DFT results

We ran DFT-HSE06 on CuS2 (copper disulfide) [R-3m] and found that its N(E) within ~0.4 eV of E_F is 0.334 states/eV per atom.
When a neutral N interstitial in Mg14GaSn [P-6m2] (32-atom cell) is calculated with DFT (LDA), the N(E) within ~0.4 eV of E_F is 0.368 states/eV per atom.
We ran DFT-HSE06 on Ti2SnN [P63/mmc] and found that its N(E) within ~0.4 eV of E_F is 0.502 states/eV per atom.
When palladium at the nickel position (Pd_Ni) in La4Pt3Ni [Pmm2] (1 of 4 replaced) is calculated with WC, the N(E) within ~0.4 eV of E_F is 0.749 states/eV per atom.
When N substituting for S (site 1 of 3) in Ta4MoS3Se7 [Cm] (1 in 9) is calculated with rVV10 (remark: doubtful: the cell isn't fully relaxed), the N(E) within ~0.4 eV of E_F is 0.567 states/eV per atom.
When fluorine at the oxygen position (F_O) (site 1 of 3) in RuO2 (ruthenium dioxide) [C2/m] (1 of 24 replaced) is calculated with DFT-PBEsol, the N(E) within ~0.4 eV of E_F is 0.645 states/eV per atom.
When Mo2C [P-31m] is calculated with r2SCAN+SOC, the N(E) within ~0.4 eV of E_F is 0.620 states/eV per atom.
We ran vdW-DF on the neutral strontium vacancy (V_Sr) in Sr2CaLaIr [P4/mmm] (30 atoms/cell) and found that its N(E) within ~0.4 eV of E_F is 0.867 states/eV per atom.
We ran r2SCAN+rVV10 on neutral antisite hafnium on the gallium sublattice (Hf_Ga) in Hf4InGa [P4/mcc] (24 atoms/cell) and found that its N(E) within ~0.4 eV of E_F is 0.740 states/eV per atom.
When Lu substituting for In (site 1 of 3) in Pt3In2 [P63/mmc] (1 in 16) is calculated with r2SCAN+SOC, the N(E) within ~0.4 eV of E_F is 0.237 states/eV per atom.
When lithium at the copper position (Li_Cu) in Pt2CuAl [Pmmm] (1 of 8 replaced) is calculated with r2SCAN+rVV10, the N(E) within ~0.4 eV of E_F is 0.234 states/eV per atom.
When neutral antisite nitrogen on the carbon sublattice (N_C) in Sc4CNSe2 [P2/m] (32 atoms/cell) is calculated with DFT-r2SCAN, the N(E) within ~0.4 eV of E_F is 0.313 states/eV per atom.
When Zr substituting for Ti (13-fold site) in Ti9In3O2 [P-3m1] (1 in 18) is calculated with DFT-r2SCAN, the N(E) within ~0.4 eV of E_F is 0.933 states/eV per atom.
When calcium at the magnesium position (Ca_Mg) (next to 4 Mg and 12 Ni) in Mg3YNi8 [R3m] (1 of 12 replaced) is calculated with DFT-r2SCAN, the N(E) within ~0.4 eV of E_F is 0.879 states/eV per atom.
When the neutral hafnium vacancy (V_Hf) (site 5 of 5) in Hf12In3Ga [P4/mmm] (32 atoms/cell) is calculated with TM, the N(E) within ~0.4 eV of E_F is 0.898 states/eV per atom.
When silver at the indium position (Ag_In) (site 1 of 3) in Y2PdIn8 [P4/mmm] (1 of 24 replaced) is calculated with DFT-HSE06, the N(E) within ~0.4 eV of E_F is 0.310 states/eV per atom.